First-principles data

With PBEsol, we obtain for trigonal CsInMo2O8 in P-3m1 (-1.2% strain applied along the [11-20] axis) (remark: doubtful) a CBM effective mass of 2.48 m_e.
With r2SCAN+D3(BJ), we obtain for monoclinic C6H4N2O4 in P2_1/c (at a pressure of 3 GPa) a CBM effective mass of 2.21 m_e.
Calculations on monoclinic LiCdInSe3 in Cm (+3% biaxial strain parallel to (010)) with PBEsol+D3(BJ) yield a CBM effective mass of 0.14 m_e.
Calculations on cubic BeZn3Se4 in P-43m (+3% strain applied along the [001] axis) with GLLB-SC yield a CBM effective mass of 0.15 m_e.
With PBEsol, we obtain for tetragonal Ag2InBS4 in I-4 a CBM effective mass of 0.17 m_e.
With r2SCAN, we obtain for tetragonal PbCdF4 in P4/mmm a CBM effective mass of 0.48 m_e.
Calculations on cubic Sr2ScAuO6 in Fm-3m (at a pressure of 9 GPa) with LDA (remark: doubtful) yield a CBM effective mass of 0.51 m_e.
Calculations on chalcopyrite MgSiP2 in I-42d with MS-B86bl yield a CBM effective mass of 0.35 m_e.
With HSE06, we obtain for monoclinic CuAgSbO3 in Pc (at a pressure of 5 GPa) a CBM effective mass of 2.04 m_e.
Calculations on triclinic C16H30Si2 in P-1 (at a pressure of 2 GPa) with sX-LDA yield a CBM effective mass of 2.73 m_e.
Calculations on monoclinic Mn2GeI6 in C2/m with rVV10 yield a CBM effective mass of 1.40 m_e.
Calculations on rhombohedral CsBiSSe in R3m ((0001) biaxial strain, ε∥ = +1.6%, ε⊥ = 0) with TASK yield a CBM effective mass of 0.28 m_e.
With LDA (VWN), we obtain for B1 rubidium fluoride a CBM effective mass of 0.46 m_e.
With HSE06, we obtain for Fr3RbAu4 in Pmmm a CBM effective mass of 0.24 m_e.
Calculations on orthorhombic BiMoN3 in Ama2 with rSCAN yield a CBM effective mass of 0.42 m_e.
With PBEsol, we obtain for monoclinic Sr2YBiO2Te3 in Cm (-2.4% biaxial strain parallel to (001)) a CBM effective mass of 0.54 m_e.